A Cl atom (bonded to Hf; one of 2 alike) of intact adsorbed HfCl4 on (-111)-oriented monoclinic HfO2 with a hydroxylated surface holding 2.3 terminal OH, 2.3 bridged OH and 2.3 H2O per square nanometre (surface coverage 0.76 nm⁻²) was studied in HSE06 ΔSCF on r²SCAN+rVV10 geometries (remark: not checked against measurements; a bond of the surface opens), where its Cl 2p3/2 binding energy shift relative to Cl bonded to Hf in gas-phase HfCl4 equals -2.94 eV.
Within PBEsol ΔSCF on HSE06 geometries, an added C atom (bonded to 4 C at 1.61 to 1.69 Å; 5.8 Å into the 4H-SiC from the interface at the Si face (0001) of 4H-SiC) at C on Si's site (charge 0; 5.8 Å into the 4H-SiC from the interface at the Si face (0001) of 4H-SiC) in a stack of SiO2 on the polar faces of 4H-SiC (remark: atoms' shifts narrowly missed their lab check; one small model of the interface) is found to have a C 1s binding energy shift with respect to the average in the interior of defect-free 4H-SiC of 3.11 eV, a ΔE_init(C 1s) relative to the mean binding energy inside defect-free 4H-SiC of 3.17 eV and a screening term in ΔEB(C 1s), with the mean line inside the defect-free 4H-SiC taken as zero of -0.06 eV.
a single interstitial Ba atom in a-La2O3 (charge q = +2, average of all cells) was studied in r2SCAN (remark: not checked against measurements; a learned potential made the glass; the glass settles at the lowest site, which raises the barrier; a lower path may be missing), where its barrier to diffuse 10 Å from its lowest-energy site equals 4.13 eV.
Interstitial H next to interstitial H in rutile TiO2 (P42/mnm) (charge 0, spin 1, about C1 symmetry, nucleus: O with 3 Ti at 1.87 to 2.03 Å, 7.12 Å from the atom with the most spin) was studied in r²SCAN on HSE06 geometries, where its local spin population from Voronoi analysis equals 0.010 electrons.
Be on Ga's site next to Sn on Ga's site in zinc-blende GaAs (F-43m) (charge 0, Cs symmetry, local vibrational mode: the highest of 3) was studied in r2SCAN, where its fractional contribution of the defect's beryllium atom to the kinetic energy of the mode equals 0.93, its fraction of the mode's kinetic energy on one As atom 2.29 Å from the defect Be atom equals 0.03 and its tilt of the defect Be atom's oscillation direction away from ⟨100⟩ equals 21 deg.
The reaction Y-O + HBr → Y-Br + H-O of one molecule with one Y-O bond in Y2O3 with an amorphous structure (after reaction at a representative 2.21 Å Y–O bond, attacked Y with 6 O neighbours, leaving O with 4 Y at 100°, 104°, 123° to the bond) was studied in r²SCAN+rVV10 (remark: a learned potential made the glass; other bonds change too; the molecule falls apart with no barrier; the attacked bond doesn't fully break), where its distance between the attacked Y and the leaving O equals 2.40 Å, its distance from the molecule-derived Br to the attacked Y site equals 2.86 Å, its Br(molecule)–H(transferred) distance equals 4.50 Å and its distance of the transferred hydrogen atom from the leaving oxygen atom equals 1.00 Å.
the step in which adsorbed Ir(CH2CHCH2)(CO)3 and adsorbed O react to give adsorbed Ir(CH2CHCH)(CO)3 and adsorbed OH on Ir(100) was studied in harmonic transition-state theory on RPBE//rev-vdW-DF2, where its log₁₀(k1/s⁻¹), forward step, per site with θ = 1 for each adsorbed reactant, T = 200 °C equals 0.9, its log₁₀(k1/s⁻¹), forward step, per site with θ = 1 for each adsorbed reactant, T = 300 °C equals 3.0, its log₁₀(k1/s⁻¹), forward step, per site with θ = 1 for each adsorbed reactant, T = 400 °C equals 4.6 and its log10 of the reverse rate coefficient in s⁻¹ per surface site at 300 °C, for unit coverages of the reacting species equals -1.4.
Within LAK + Landauer transport, a Σ5 (001) twist bicrystal of bcc Mo with Sn at the interface (substitutional solute on the Mo site, 1.01 atoms nm⁻²) (remark: the same calculation in r2SCAN missed its lab check on pure metals' clean boundaries; may not be converged) is found to have an excess specific resistance relative to the clean boundary of 0 fΩ m², a specific resistance of 1.19 fΩ m², a mean electron reflectivity of 58.7 % and a Landauer conductance divided by cross-sectional area of 0.4938 ×10¹⁵ S/m².
Within PBEsol ΔSCF on HSE06 geometries, a Hf atom (bonded to 5 O at 2.03 to 2.46 Å and 1 N at 2.08 Å; bonded to the added N; 0.3 Å into the amorphous HfO2 from the interface) at an O vacancy with added N (charge -1; 0.9 Å into the amorphous InGaZn4O7 from the interface) in a stack of HfO2 on InGaZn4O7 (both amorphous) (remark: atoms' shifts narrowly missed their lab check; one small model of the interface; the frozen core made Hf's shifts 21% too large in test molecules) is found to have a Hf 4f core-level shift relative to the same atom in the defect-free structure of -0.40 eV, an initial-state contribution to the Hf 4f core-level shift relative to the same atom without the defect of -0.31 eV and a final-state relaxation contribution to the Hf 4f BE shift vs. the same atom with no defect of -0.09 eV.
interstitial F near the interface of amorphous Al2O3 on amorphous InGaZn4O7 (5.3 Å into the amorphous Al2O3 from interface 1, bonded to 2 Al at charge +1, bonded to 1 Al at charge -1) was studied in TASK (remark: one site in one model; includes a wider rearrangement of the stack; involves a charge at which the stack's own anions bond to each other; its depth differs with its charge; the same calculation in HSE06 missed its lab check), where its effective correlation energy U (negative for negative-U behavior), charge state 0 equals -0.16 eV.
Within r2SCAN, an O atom (bonded to 1 In and 3 Zn; 2.98 Å from the defect) at an O vacancy holding one H (charge +1; as H on metal; the missing O was bonded to 2 In and 2 Zn; nearest metals Zn at 1.9 Å, In at 2.2 Å, In at 2.4 Å, Zn at 2.7 Å and Zn at 3.6 Å) in amorphous In-Zn oxide (In:Zn = 1:5) (remark: such values missed their lab check; a learned potential made the glass) is found to have a ¹⁷O NMR quadrupolar coupling parameter C_Q of 2.07 MHz and an EFG asymmetry parameter η of 0.25.
An H atom (neighbours Ga at 1.64 Å (which has 3 O), Zn at 2.00 Å (3 O); nearest O at 2.72 and 2.80 Å) at an O vacancy holding one H (charge -1; as H on metal; the missing O was bonded to 1 Ga and 2 Zn; nearest metals Ga at 1.8 Å, Zn at 1.9 Å, Zn at 2.5 Å, Ga at 2.9 Å and Zn at 3.4 Å) in amorphous mixed oxide of indium, gallium and zinc in the atomic proportions 1:3:6 was studied in LAK on r²SCAN geometries (remark: such values missed their lab check, which had only other elements; a learned potential made the glass; it may ionize in a larger cell; metals trap two of the electrons, and in HSE06 such forms are almost never as stable as charge +1), where its ²H NMR quadrupolar coupling parameter C_Q equals 0.070 MHz and its EFG asymmetry parameter η equals 0.10.
Within r²SCAN+rVV10, an isolated Sb adatom on the bare NiAl(110) surface is found to have a nearest-neighbor Ni distance at the lowest-energy site of 2.54 Å, a perpendicular height over the clean surface's highest atom, in the most favorable site of 1.92 Å, a net Bader charge at the lowest-energy adsorption site of -0.44 e and an abs(ms) of the adatom from Hirshfeld partitioning, lowest-energy adsorption site of 0.00 μ_B.
Within ωB97M-V//ωB97X-D3(BJ), the gas-phase dissociation Si(GeH3)(NMe2)3⁺ → Si(NMe2)3⁺ + GeH3 (remark: not checked against measurements) is found to have a 0 K dissociation energy of 0.61 eV.
Ta on Al's site in Al4Sb3As (P-43m) (an ordered alloy) was studied in r²SCAN+rVV10 with HSE06 band edges (remark: a charge may not be stable), where its highest stable charge q equals 2 e.
Within transition-state theory on ωB97M-V//r²SCAN+rVV10, the ligand transfer Cl* + HBr → Br* + HCl, which hands Br to a top Cu atom (originally bonded to 3 Cl) on CuCl surface with (110) orientation (1.60 nm² supercell) (remark: r2SCAN+rVV10 missed its lab check on barriers; a lower path may exist; the whole slab distorted, so it may not be the real surface) is found to have a log10 of the reaction rate per free site (s⁻¹) from the gas at 1 Torr and 150 °C of -0.6, a log10 of the reaction rate per free site (s⁻¹) from the gas at 1 Torr and 250 °C of -0.1, a log10 of the reaction rate per free site (s⁻¹) from the gas at 1 Torr and 350 °C of 0.3, a common logarithm of the elementary-step rate constant in s⁻¹ at 150 °C, referenced to the adsorbed state of 6.4, a common logarithm of the elementary-step rate constant in s⁻¹ at 250 °C, referenced to the adsorbed state of 7.4 and a common logarithm of the elementary-step rate constant in s⁻¹ at 350 °C, referenced to the adsorbed state of 8.1.
An ordered monolayer of the phosphonic acid C12H27O3P (R-PO(OH)2 → RPO3H* + H*, R = dodecyl, H* on a surface anion) on uncovered β-Ga2O3 (010) surface (2.91 molecules per square nanometre, with 2 in the computational cell) was studied in optB88-vdW on rev-vdW-DF2 geometries (remark: this kind of calculation missed its lab check; such changes were mostly too negative; protons moved, so the layer isn't quite the equation's product; includes a rearrangement of the surface), where its surface-dipole contribution to the work function change on coating (vacuum-level step, no band bending) equals -0.89 eV.
Within LAK, Ti on Ta's site in a stack of amorphous Ta2O5 between TiN(001) electrodes with 5.2 more O per nm² (2.6 Å from the electrode's outer plane at interface 1, at a site bonded to 1 N + 6 O, 8.6×10¹³ per cm²) (remark: one site in one model; only its sign was checked against measurements) is found to have a shift in electron barrier height (positive if the EWF increases) of 0.17 eV.
Within DD-r²SCAN, the point defect Au(Ti) in tetragonal strontium titanate (total spin moment of 0 μB in the +1 charge state and 1 μB in the 0 charge state) (remark: one charge is never the lowest (negative U); depends on the cell's size; may include a distortion of the host itself; such values missed their lab check) is found to have a photon energy of vertical emission on electron capture at charge +1, if radiative of 0.25 eV, an E_abs for electron photoemission to the conduction band from q = 0 (vertical) of 2.98 eV, a vertical emission energy for radiative hole capture at charge state 0 of 0.77 eV and a vertical photoionisation energy for hole release from charge state +1 of 3.50 eV.
Within HSE06 on r²SCAN geometries, an H atom (neighbours Ga at 1.64 Å (which has 3 O), In at 2.29 Å (5 O); nearest O at 2.60 and 2.70 Å) at an O vacancy holding two H (charge +2; as one H on metal and a hydroxyl; the missing O was bonded to 2 In and 2 Ga; nearest metals Ga at 1.7 Å, In at 2.3 Å, In at 2.4 Å, Ga at 2.6 Å and In at 3.5 Å) in amorphous mixed oxide of indium, gallium and zinc in the atomic proportions 3:2:1 (remark: such values missed their lab check, which had only other elements; a learned potential made the glass) is found to have a ²H NMR quadrupolar coupling parameter C_Q of 0.058 MHz and an EFG asymmetry parameter η of 0.30.
Within PBEsol on HSE06 geometries, interstitial Cr in zinc-blende SiGe (F-43m) (an ordered alloy, charge +1, spin 5/2, about Td symmetry, nucleus: Si with 4 Ge at 2.40 Å, 6.07 Å from the atom with the most spin, mean of 12 alike) is found to have a local spin population from Voronoi analysis of 0.009 electrons.
The etch step (*Ge)3Ge(NH2) + H2O(g) → (*Ge)2Ge(NH2)(OH) + *GeH (H2O breaking the Ge-Ge back bond) on H/Ge(111) at a coverage of one H on every top-layer Ge atom (cell area 1.25 nm²) was studied in r²SCAN+rVV10 (remark: its k-points omit Γ, so the gap may be too wide), where its vacuum-referenced highest occupied eigenvalue of the slab prior to the step equals -4.58 eV and its lowest unoccupied orbital energy of the initial slab on the absolute vacuum scale equals -3.10 eV.
Within HSE06 on r²SCAN+rVV10 geometries, C-substituted m-phase Hf0.5Zr0.5O2 (P21/c) with an anion-site C fraction of 1.56% and a compensating O-vacancy fraction of 1.56% (0 GPa, Hf16Zr16CO62 quasirandom supercell, single configuration) (remark: not checked against measurements) is found to have a HOMO offset relative to the polar orthorhombic Pca2_1 phase, with levels aligned at the anions of -0.03 eV and an anion-aligned conduction band edge, with the polar Pca21 phase's conduction band edge as zero of -0.04 eV.
Within ωB97M-V/C-PCM//B3LYP-D4, the aqueous cleavage of the Si-N bond of Si(NH2)(OH)2-NH2 (a cluster model of silicon nitride) by HF with HCl (3 further explicit waters, etchant at 1 mol/L, its parts already together, associative path) (remark: this method missed its lab check) is found to have an Int3 adduct free energy vs. free reactants (25 °C) of -126.4 kJ/mol, a ΔG(TS4) vs. separated reactants (Si–N cleavage, 25 °C) of -85.1 kJ/mol and a G_rel of the product complex (25 °C, reference: infinitely separated reactants) of -156.0 kJ/mol.